Computed values

Calculations on tetragonal La2RhIr3Sn4 (space group P-4m2, tetragonal) with DFT (r2SCAN) yield a reflectance at a wavelength of 450 nm of 46 %, a reflectance at a wavelength of 550 nm of 48 %, a reflectance at a wavelength of 633 nm of 49 % and a reflectance at a wavelength of 650 nm of 48 %. Calculations on orthorhombic Ca2Ag4Al5 (space group Immm, orthorhombic) with DFT (r2SCAN) yield a reflectance at a wavelength of 450 nm of 56 %, a reflectance at a wavelength of 550 nm of 54 %, a reflectance at a wavelength of 633 nm of 58 % and a reflectance at a wavelength of 650 nm of 59 %. Calculations on cubic Rb3Pb4F12 (space group Im-3, cubic) with DFT (r2SCAN) yield a reflectance at a wavelength of 450 nm of 5 %, a reflectance at a wavelength of 550 nm of 3 %, a reflectance at a wavelength of 633 nm of 2 % and a reflectance at a wavelength of 650 nm of 2 %. Calculations on orthorhombic NbAl2 (space group Cmmm, orthorhombic) with DFT (r2SCAN) yield a reflectance at a wavelength of 450 nm of 47 %, a reflectance at a wavelength of 550 nm of 45 %, a reflectance at a wavelength of 633 nm of 49 % and a reflectance at a wavelength of 650 nm of 50 %. Calculations on tetragonal YPt2CuGa (space group I-4m2, tetragonal) with DFT (r2SCAN) yield a reflectance at a wavelength of 450 nm of 49 %, a reflectance at a wavelength of 550 nm of 49 %, a reflectance at a wavelength of 633 nm of 59 % and a reflectance at a wavelength of 650 nm of 61 %. Calculations on B2 CeTe with r2SCAN+rVV10 yield a reflectance at a wavelength of 450 nm of 32 %, a reflectance at a wavelength of 550 nm of 29 %, a reflectance at a wavelength of 633 nm of 25 % and a reflectance at a wavelength of 650 nm of 24 %. Calculations on monoclinic Ca3Pd2As4 (space group C2/m, monoclinic) with DFT (r2SCAN) yield a reflectance at a wavelength of 450 nm of 42 %, a reflectance at a wavelength of 550 nm of 41 %, a reflectance at a wavelength of 633 nm of 44 % and a reflectance at a wavelength of 650 nm of 43 %. Calculations on Mg3Au2Bi (space group P4/mmm) with DFT (r2SCAN) yield a reflectance at a wavelength of 450 nm of 82 %, a reflectance at a wavelength of 550 nm of 80 %, a reflectance at a wavelength of 633 nm of 83 % and a reflectance at a wavelength of 650 nm of 84 %. With r2SCAN+rVV10, we obtain for tetragonal Ca2Y4Sb3N2 (space group I4/mmm, tetragonal) a reflectance at a wavelength of 450 nm of 32 %, a reflectance at a wavelength of 550 nm of 30 %, a reflectance at a wavelength of 633 nm of 31 % and a reflectance at a wavelength of 650 nm of 32 %. With DFT (r2SCAN), we obtain for tetragonal MgZr2Rh5B2 (space group P4/mbm, tetragonal) a reflectance at a wavelength of 450 nm of 46 %, a reflectance at a wavelength of 550 nm of 50 %, a reflectance at a wavelength of 633 nm of 55 % and a reflectance at a wavelength of 650 nm of 56 %. Calculations on Sc2Pt4GaSi (space group Amm2) with DFT (r2SCAN) yield a reflectance at a wavelength of 450 nm of 47 %, a reflectance at a wavelength of 550 nm of 48 %, a reflectance at a wavelength of 633 nm of 50 % and a reflectance at a wavelength of 650 nm of 50 %. Calculations on monoclinic CaLa2YS4 (space group P2/m, monoclinic) with DFT (r2SCAN) yield a reflectance at a wavelength of 450 nm of 13 %, a reflectance at a wavelength of 550 nm of 22 %, a reflectance at a wavelength of 633 nm of 41 % and a reflectance at a wavelength of 650 nm of 49 %. With DFT (r2SCAN), we obtain for orthorhombic Y2Ni5Zn5 (space group Pmmm, orthorhombic) a reflectance at a wavelength of 450 nm of 57 %, a reflectance at a wavelength of 550 nm of 58 %, a reflectance at a wavelength of 633 nm of 60 % and a reflectance at a wavelength of 650 nm of 60 %. With DFT (r2SCAN), we obtain for tetragonal Hf4NbSn3 (space group I4/mcm, tetragonal) a reflectance at a wavelength of 450 nm of 46 %, a reflectance at a wavelength of 550 nm of 42 %, a reflectance at a wavelength of 633 nm of 44 % and a reflectance at a wavelength of 650 nm of 44 %. With DFT (r2SCAN), we obtain for Pt12AuSb3 (space group P4/mmm) a reflectance at a wavelength of 450 nm of 61 %, a reflectance at a wavelength of 550 nm of 60 %, a reflectance at a wavelength of 633 nm of 59 % and a reflectance at a wavelength of 650 nm of 59 %. Calculations on monoclinic Pd3Cu7 (space group C2/m, monoclinic) with DFT (r2SCAN) yield a reflectance at a wavelength of 450 nm of 55 %, a reflectance at a wavelength of 550 nm of 62 %, a reflectance at a wavelength of 633 nm of 66 % and a reflectance at a wavelength of 650 nm of 66 %. Calculations on tetragonal Pd2CuSn (space group P4/mmm, tetragonal) with DFT (r2SCAN) yield a reflectance at a wavelength of 450 nm of 53 %, a reflectance at a wavelength of 550 nm of 59 %, a reflectance at a wavelength of 633 nm of 61 % and a reflectance at a wavelength of 650 nm of 61 %. Calculations on orthorhombic Cu3Ag (space group Pmma, orthorhombic) with DFT (r2SCAN) yield a reflectance at a wavelength of 450 nm of 56 %, a reflectance at a wavelength of 550 nm of 67 %, a reflectance at a wavelength of 633 nm of 76 % and a reflectance at a wavelength of 650 nm of 79 %. With DFT (r2SCAN), we obtain for monoclinic Sc3Pd7 (space group C2/m, monoclinic) a reflectance at a wavelength of 450 nm of 52 %, a reflectance at a wavelength of 550 nm of 52 %, a reflectance at a wavelength of 633 nm of 50 % and a reflectance at a wavelength of 650 nm of 50 %. Calculations on cubic Ta6NbGa (space group Pm-3, cubic) with DFT (r2SCAN) yield a reflectance at a wavelength of 450 nm of 56 %, a reflectance at a wavelength of 550 nm of 61 %, a reflectance at a wavelength of 633 nm of 62 % and a reflectance at a wavelength of 650 nm of 63 %. Calculations on hexagonal LaPd2Bi (space group P6_3/mmc, hexagonal) with DFT (r2SCAN) yield a reflectance at a wavelength of 450 nm of 41 %, a reflectance at a wavelength of 550 nm of 35 %, a reflectance at a wavelength of 633 nm of 28 % and a reflectance at a wavelength of 650 nm of 31 %. Calculations on orthorhombic ScPtP (space group Pnma, orthorhombic) with DFT (r2SCAN) yield a reflectance at a wavelength of 450 nm of 48 %, a reflectance at a wavelength of 550 nm of 49 %, a reflectance at a wavelength of 633 nm of 50 % and a reflectance at a wavelength of 650 nm of 49 %. With DFT (r2SCAN), we obtain for tetragonal CoNi2InC (space group P4/mmm, tetragonal) a reflectance at a wavelength of 450 nm of 32 %, a reflectance at a wavelength of 550 nm of 42 %, a reflectance at a wavelength of 633 nm of 45 % and a reflectance at a wavelength of 650 nm of 46 %. Calculations on TiTa4Mo (space group C2/m) with DFT (r2SCAN) yield a reflectance at a wavelength of 450 nm of 47 %, a reflectance at a wavelength of 550 nm of 46 %, a reflectance at a wavelength of 633 nm of 53 % and a reflectance at a wavelength of 650 nm of 55 %.